When the (112̄0) surface of MgSc₄AgZn₂ (R3̄m) (7.2 Å film) is calculated with DFT-LDA, the electronic density of states near the Fermi level (within about 0.2 eV) is 1.289 states/eV per atom.
We ran HSE06 hybrid DFT on the Cd_{In} defect (site 8 of 8) in In₈As₅Sb₃ (Pm) (1 in 16) and found that its substitution energy is 0.79 eV.
We ran HSE06 hybrid DFT on the (110) surface of Ti₃MoSi₄ (Cmc2₁) (11.7 Å film) and found that its computed band gap Eg is 0.00 eV.
We ran PET-MAD-S 1.6 (machine-learned potential) on Ba₂PtCu (R3m) (remark: without LO-TO splitting) and found that its highest optical phonon frequency at Γ is 158 cm^-1.
When the (010) surface of Mn₂Rh₃Ge (Cmmm) (19.2 Å film) is calculated with DFT (PBEsol), the computed band gap Eg is 0.00 eV.
When W substituting for Y (site 2 of 2) in YInO3 (P63cm) (1 in 6) is calculated with r2SCAN meta-GGA (remark: doubtful), the substitution energy is 7.48 eV.
When the Sb_{Ti} defect in H-phase Ti₂AlC (1 in 16) is calculated with DFT-LDA (remark: doubtful: it includes the strain energy of another functional's geometry), the substitution energy is 4.37 eV.
When the Sn_{In} defect in Ca₂Zn₄InGa₃ (P4̄m2) (1 in 4) is calculated with DFT (PBEsol) (remark: doubtful), the substitution energy is -0.01 eV.
When a sheet of titanium dichloride (Fmm2) (3 layers) is calculated with MS1, the CBM depth below vacuum is 3.23 eV.
We ran HSE06 hybrid DFT on the (110) surface of FePd₂Cu (P4/mmm) (7.7 Å film) and found that its computed band gap Eg is 0.00 eV.
When the Zn_{Ag} defect in BaAgTeF (P4/nmm) (1 in 8) is calculated with DFT (PBEsol), the substitution energy is 1.11 eV.
When NbW₂MoS₈ (Imm2) is calculated with vdW-DF3-opt1, the electronic density of states near the Fermi level (within about 0.4 eV) is 0.295 states/eV per atom.
We ran OFR2 on the P_{O} defect in niobium monoxide (Pm3̄m) (4.17% P) and found that its electronic density of states near the Fermi level (within about 0.4 eV) is 0.389 states/eV per atom.
We ran r2SCAN+D3(BJ) on Sr₃Ga₂P₄ (C2/c) and found that its mh* (harmonic average over directions) is 0.357 m_0.
When the (100) surface of Sc₂ZrO (Cmmm) (7.2 Å film) is calculated with r2SCAN meta-GGA, the average nearest-neighbor distance is 2.227 Å, the height difference between the highest and lowest nuclei in the film is 5.048 Å and the minimum nearest-neighbour distance is 2.164 Å.
When a neutral Ta vacancy in a sheet of Ta2MoS5Se (36-atom cell, from the pure elements) is calculated with r2SCAN meta-GGA, the defect formation enthalpy ΔHf is 6.43 eV.
When the (100) surface of TaRhCoZn (I4̄m2) (6.0 Å film) is calculated with r2SCAN meta-GGA, the average nearest-neighbor distance is 2.540 Å, the height difference between the highest and lowest nuclei in the film is 4.375 Å and the minimum nearest-neighbour distance is 2.471 Å.
When the neutral Mo_{Ta} defect in TaW₅Mo₂ (I4/mmm) (32-atom cell) is calculated with r2SCAN meta-GGA, the mean outward NN displacement Δr around the defect is -0.022 Å and the max. displacement of host atoms is 0.022 Å.
We ran PBEsol+DMFT on V₂W₆CN₇ (P3m1) and found that its largest long-lived d-shell local moment in the paramagnetic state is 0.179 μ_B and its maximum equal-time d-shell moment is 1.729 μ_B.
We ran r2SCAN meta-GGA on the (001) surface of V₆W₅Mo (Immm) (19.3 Å film) and found that its average nearest-neighbor distance is 2.625 Å, its height difference between the highest and lowest nuclei in the film is 17.27 Å and its minimum nearest-neighbour distance is 2.570 Å.
We ran HSE06+D3(BJ) on the (112̄0) surface of GaAlNP (P3m1) (7.0 Å film) and found that its CBM depth below vacuum is 3.82 eV.
When K2TlPO4 (Imm2) is calculated with HSE06 hybrid DFT, the computed minimum direct band gap is 5.034 eV.
We ran DFT-LDA on the Bi_{Ge} defect (3-fold site) in La₃Co₂Ge₄ (C2/m) (1 in 12) (remark: doubtful: it includes the strain energy of another functional's geometry) and found that its substitution energy is 0.88 eV.
We ran r2SCAN meta-GGA on Pt4Au4MgAg7 (R3m) (remark: doubtful) and found that its electronic density of states near the Fermi level (within about 0.4 eV) is 0.384 states/eV per atom.
We ran PET-OMat-S (machine-learned potential) on the (110) surface of In₂SnS (I4̄2d) (6.6 Å film) and found that its surface energy γ is 0.30 J m⁻².
When In₆N₂P₃Sb (Pm) is calculated with DFT (PBEsol), the electronic density of states near the Fermi level (within about 0.4 eV) is 0.112 states/eV per atom.
We ran TM on B substituting for P (site 1 of 2) in hexagonal ZrP (P63/mmc) (1 in 16) (remark: doubtful: it includes the strain energy of another functional's geometry) and found that its substitution energy is 1.66 eV.
We ran HSE06 hybrid DFT on the neutral Oᵢ defect in Ga₄Al₄NP₇ (Cm) (32-atom cell) (remark: doubtful: the cells may differ in a second way, such as a distortion that only some of them made, so their differences needn't come from the stated change) and found that its computed widest DOS gap near the Fermi level EF is 1.767 eV and its computed HOMO-LUMO gap is 1.767 eV.
We ran DFT (PBEsol) on TiWCN (P3) and found that its electronic density of states near the Fermi level (within about 0.4 eV) is 0.345 states/eV per atom.
When AgHg₂GaSe₄ (Ama2) is calculated with PET-OMat-S (machine-learned potential), the compression modulus is 45 GPa.
We ran r2SCAN meta-GGA on the neutral Laᵢ defect in La₈P₃NTe₄ (R3̄m) (32-atom cell) and found that its max. displacement of host atoms is 0.473 Å.
We ran DFT (PBEsol) on the neutral Cu_{As} defect in CuAsO₄ (I4̄) (24-atom cell) (remark: doubtful) and found that its computed widest DOS gap near the Fermi level EF is 0.228 eV.